According to AMSET without the carriers' screening of phonons (r²SCAN's bands fitted to HSE06's, with spin-orbit coupling), Ag2CdGeTe4 (I-4) (temperature: 900, bands: hse06, carriers: holes, doping: 19) has a polar optical phonon scattering rate of holes in the pure crystal at 900 K of 74.5 per ps and a p-type Seebeck coefficient S (10¹⁹ cm⁻³, 900 K, AMSET) of 406 μV K⁻¹. At the AMSET without the carriers' screening of phonons (r²SCAN's bands fitted to HSE06's, with spin-orbit coupling) level, BiGeTe3 (P-31m) (temperature: 900, bands: hse06, carriers: holes, doping: 19) shows a polar optical phonon scattering rate of holes in the pure crystal at 900 K of 162.5 per ps. At the AMSET without the carriers' screening of phonons (r²SCAN's bands fitted to HSE06's, with spin-orbit coupling) level, Bi2GaAsTe6 (R-3) shows a polar optical phonon scattering rate of holes in the pure crystal at 900 K of 166.0 per ps.